Calculated properties

ordered W0.5Mo0.5Pd2 (space group P4/mmm) was studied in r²SCAN, where its reflectance at 589 nm equals 62.74 %, its 589 nm refractive index equals 2.379, its extinction coefficient κ (λ = 589 nm) equals 3.758, its 193 nm refractive index equals 1.069 and its extinction coefficient κ (λ = 193 nm) equals 2.422. Within r²SCAN, ordered NaAgGe0.5Sn0.5 (space group P-6m2) is found to have a reflectance at 589 nm of 68.89 %, a 589 nm refractive index of 1.879, an extinction coefficient κ (λ = 589 nm) of 3.984, a 193 nm refractive index of 0.793 and an extinction coefficient κ (λ = 193 nm) of 1.573. Within PBEsol, SnV2 (space group Cmcm) (remark: doubtful: two programs disagree under PBEsol) is found to have a reflectance at 589 nm of 54.59 % and an extinction coefficient κ (λ = 589 nm) of 3.192. Within HSE06, MgAl2O4 spinel (space group Fd-3m) (+0.75% uniaxial strain along [111]) is found to have a reflectance at 589 nm of 5.819 %, a 589 nm refractive index of 1.636, an extinction coefficient κ (λ = 589 nm) of 0.000, a 193 nm refractive index of 1.792 and an extinction coefficient κ (λ = 193 nm) of 0.000. Experiment gives unstrained MgAl2O4 (spinel, Fd-3m) a refractive index of 1.719 (at 589 nm, natural mineral). IrZr (space group Pmma) was studied in r²SCAN (remark: doubtful: two programs disagree under PBEsol), where its reflectance at 589 nm equals 54.86 %, its 589 nm refractive index equals 3.313 and its extinction coefficient κ (λ = 589 nm) equals 3.280. PtMo3B4 (space group Pmmm) (uniaxial [100] strain of +1.5%) was studied in OFR2, where its reflectance at 589 nm equals 60.80 %, its 589 nm refractive index equals 3.244, its extinction coefficient κ (λ = 589 nm) equals 3.884, its 193 nm refractive index equals 2.030 and its extinction coefficient κ (λ = 193 nm) equals 2.314. Ru2BiO6 (space group P-31m) (+2% biaxial strain in the (0001) plane) was studied in PBEsol, where its reflectance at 589 nm equals 22.57 %, its 589 nm refractive index equals 2.600, its extinction coefficient κ (λ = 589 nm) equals 0.686, its 193 nm refractive index equals 2.013 and its extinction coefficient κ (λ = 193 nm) equals 1.549. Mg5Ba2Si3 (space group P4mm) was studied in r²SCAN, where its reflectance at 589 nm equals 47.18 %, its 589 nm refractive index equals 3.700, its extinction coefficient κ (λ = 589 nm) equals 2.436, its 193 nm refractive index equals 0.662 and its extinction coefficient κ (λ = 193 nm) equals 1.790. MoSnTi2S8 (space group Pmm2) was studied in r2SCAN+rVV10, where its reflectance at 589 nm equals 34.40 %, its 589 nm refractive index equals 3.193, its 193 nm refractive index equals 1.851 and its extinction coefficient κ (λ = 193 nm) equals 1.909. A15 Mo3Si (space group Pm-3n) (+1.5% biaxial strain in the (001) plane) was studied in rMS-RPBEl, where its reflectance at 589 nm equals 59.29 %, its 589 nm refractive index equals 4.453, its extinction coefficient κ (λ = 589 nm) equals 3.744, its 193 nm refractive index equals 1.744 and its extinction coefficient κ (λ = 193 nm) equals 2.837. SnHgCu2S2Se2 (space group P1) (pressurized to 2 GPa) was studied in r²SCAN, where its reflectance at 589 nm equals 29.32 %, its 589 nm refractive index equals 3.020, its extinction coefficient κ (λ = 589 nm) equals 0.965, its 193 nm refractive index equals 2.088 and its extinction coefficient κ (λ = 193 nm) equals 1.639. Within r²SCAN, AlNi3Si2 (space group P4/mmm) (pressurized to 2.5 GPa) is found to have a reflectance at 589 nm of 54.94 %, a 589 nm refractive index of 2.896, an extinction coefficient κ (λ = 589 nm) of 3.244, a 193 nm refractive index of 2.990 and an extinction coefficient κ (λ = 193 nm) of 2.629.